Task: estimate the DFT (PBEsol) result for FeIr2Zn (P4/mmm).
Answer: magnetic moment per atom 0.00 μ_B/atom

Task: estimate the r2SCAN meta-GGA result for cubic calcium gallium oxide (Ca6Ga2O) (Fm-3m, cubic).
Answer: mean atomic volume 25.7 Å^3/atom

Task: estimate the DFT (PBEsol) result for orthorhombic intermetallic W5V3 (Cmmm, orthorhombic) (remark: doubtful).
Answer: DOS near EF (about ±0.2 eV) 0.566 states/eV per atom

Task: estimate the DFT-LDA result for C3H12GaN (R3m).
Answer: direction-averaged hole mass mh (harmonic mean) 1.755 m₀

Task: estimate the r2SCAN meta-GGA result for LiIn5S4Se4 (P-42m) (+2% uniaxial strain along [110]).
Answer: a-axis lattice constant 5.760 angstrom, length of lattice vector c 11.46 angstrom, crystal density 4.480 g/cm³, mean nearest-neighbor separation 2.503 angstrom, shortest Li nearest-neighbour distance 2.441 angstrom and longest Li–neighbour distance in the first coordination sphere 2.445 angstrom

Q: What does r²SCAN+rVV10 give for orthorhombic intermetallic IrCoRhAl4 (Amm2, orthorhombic) (+2% (001) biaxial strain, out-of-plane dimension fixed)?
A: The DOS near EF (about ±0.2 eV) is 0.411 states/eV per atom, the E_strain is 14.36 meV per atom and the avg. in-plane stress (+ = tension) is 7.800 GPa.

Task: estimate the HSE06 hybrid DFT result for trigonal sodium copper cadmium sulfide (NaCuCdS2) (P3m1, trigonal) (at a pressure of 4.5 GPa) (remark: doubtful).
Answer: direction-averaged hole mass mh (harmonic mean) 0.422 m₀

Task: estimate the DFT (PBEsol) result for Rb2K2AuBr2Cl (P2/m).
Answer: enthalpy of formation -1.43 eV/atom

Task: estimate the MACE-MPA-0 (machine-learned potential) result for tetragonal intermetallic RhPt5Al4 (P4/mmm, tetragonal).
Answer: mean atomic volume 14.6 Å^3/atom

Q: What does DFT-LDA give for cubic manganese cobalt germanide (Mn2CoGe) (F-43m, cubic)?
A: The mean atomic volume is 10.9 Å^3/atom.

Q: What does HLE16 give for monoclinic N (C2/m, monoclinic)?
A: The average electron effective mass is 3.13 m₀.

Q: What does r²SCAN+rVV10 give for GeBi2Se4 (I-4m2)?
A: The enthalpy of formation is -0.25 eV/atom.

Task: estimate the PET-OMat-S (machine-learned potential) result for monoclinic Zr4Cu4Si3Ge (Pm, monoclinic) (remark: without LO-TO splitting).
Answer: ω_max(Γ) 371 cm-1

Q: What does PBEsol+D3(BJ) give for tetragonal AgZnPO4 (I-4, tetragonal) (remark: doubtful)?
A: The direction-averaged hole mass mh (harmonic mean) is 1.934 m₀.

Task: estimate the r²SCAN+rVV10 result for monoclinic PdSeBr (C2/m, monoclinic).
Answer: crystal density 6.063 g/cm³, mean nearest-neighbor separation 2.442 angstrom, a-axis lattice constant 13.38 angstrom, lattice parameter b 3.534 angstrom, length of lattice vector c 7.314 angstrom and β (conventional cell) 122.8 deg

Task: estimate the DFT (PBEsol) result for orthorhombic lutetium cobalt nickel silicide (Lu2Co3NiSi4) (C222, orthorhombic).
Answer: enthalpy of formation -0.87 eV/atom

Task: estimate the HSE06 hybrid DFT result for tetragonal AlB4N5 (I-4, tetragonal).
Answer: a-axis lattice constant 5.921 angstrom, length of lattice vector c 3.778 angstrom, crystal density 3.516 g/cm³, mean nearest-neighbor separation 1.591 angstrom, shortest N nearest-neighbour distance 1.561 angstrom and longest N–neighbour distance in the first coordination sphere 1.613 angstrom

Q: What does HSE06 hybrid DFT give for orthorhombic cesium neptunium copper sulfide (CsNpCuS3) (Cmcm, orthorhombic) (uniaxially strained by +2% along [010])?
A: The magnetic moment per atom is 0.50 μ_B/atom.

Q: What does DFT (PBEsol) give for tetragonal SrSnO3 (I4/mcm) (-3.6% uniaxial strain along [110], other dimensions held)?
A: The median of the optical transition energies is 8.750 eV, the E_strain is 15.68 meV per atom and the uniaxial stress σ (positive in tension) is -10.54 GPa.

Task: estimate the DFT (PBEsol) result for rock-salt LiBr (Fm-3m).
Answer: relative energy vs. the wurtzite polymorph -15.24 meV per atom

Q: What does DFT (PBEsol) give for monoclinic tin germanide (Sn7Ge5) (Cm, monoclinic)?
A: The enthalpy of formation is 0.08 eV/atom.

Task: estimate the HISS result for rhombohedral intermetallic Au2NiSn (R3m, rhombohedral) (under +5.4% shear between [1-100] and [0001]).
Answer: calculated VBM–CBM gap 0.00 eV

Task: estimate the PET-MAD-S 1.6 (machine-learned potential) result for B3Al5As3Bi5 (R3m).
Answer: mean atomic volume 24.4 Å^3/atom

Q: What does r2SCAN meta-GGA give for tetragonal LaCoNb2O7Br (P4/mmm, tetragonal) (under biaxial strain of -1.5% in the (001) plane)?
A: The a-axis lattice constant is 3.829 angstrom, the length of lattice vector c is 11.99 angstrom, the crystal density is 5.437 g/cm³, the mean nearest-neighbor separation is 2.051 angstrom, the shortest Br nearest-neighbour distance is 2.708 angstrom and the longest Br–neighbour distance in the first coordination sphere is 2.708 angstrom.

Q: What does PET-OMAD-S (machine-learned potential) give for cubic In4Sn4SbAs3 (P-43m, cubic) (remark: without LO-TO splitting)?
A: The ω_max(Γ) is 129 cm-1.

Q: What does HSE06 hybrid DFT give for cubic cadmium mercury selenide (Cd3HgSe4) (Pm-3m, cubic)?
A: The calculated VBM–CBM gap is 0.00 eV.

Q: What does SCAN give for cubic intermetallic LaCoZn3 (Pm-3m, cubic) (at a pressure of 15 GPa)?
A: The DOS near EF (about ±0.2 eV) is 0.550 states/eV per atom.

Q: What does DFT-LDA give for trigonal intermetallic Nb2Co4Al3 (P-3m1, trigonal)?
A: The magnetic moment per atom is 0.09 μ_B/atom.

Q: What does rev-vdW-DF2 give for trigonal Ga3AlSe2S2 (P3m1, trigonal)?
A: The elastic stiffness constant C13 is 10.26 GPa, the elastic stiffness constant C33 is 36.35 GPa, the elastic stiffness constant C44 is 9.53 GPa and the Hill-averaged Poisson ratio is 0.244.

Task: estimate the PET-OMat-S (machine-learned potential) result for monoclinic cesium beryllium iodide (CsBe2I5) (C2, monoclinic).
Answer: lowest Γ-point phonon frequency excluding acoustic modes (imaginary reported as negative) 26.71 cm-1

Task: estimate the r2SCAN meta-GGA result for tetragonal intermetallic Hf7Mo (P4/mmm, tetragonal).
Answer: DOS near EF (about ±0.2 eV) 1.540 states/eV per atom

Q: What does r2SCAN meta-GGA give for trigonal Hg2Be2SeTe3 (P3m1, trigonal)?
A: The a-axis lattice constant is 4.220 angstrom, the length of lattice vector c is 14.23 angstrom, the crystal density is 6.667 g/cm³, the mean nearest-neighbor separation is 2.526 angstrom, the shortest Be nearest-neighbour distance is 2.425 angstrom and the longest Be–neighbour distance in the first coordination sphere is 2.555 angstrom.